| crystal | functional | partial atomic charge (Hirshfeld) on In in product 1 [e] | length of the newly formed C–H bond in the second product [Å] | second-product Mayer bond order for the newly created C–H bond | Hirshfeld (stockholder) charge on the second product's C atom [e] |
|---|---|---|---|---|---|
| bimolecular gas-phase abstraction step CH$_{3}$ + In(CH$_{3}$)$_{3}$ → CH$_{4}$ + In(CH$_{2}$)(CH$_{3}$)$_{2}$ | ωB97X-D3(BJ) | 0.58 | 1.10 | 1.00 | -0.17 |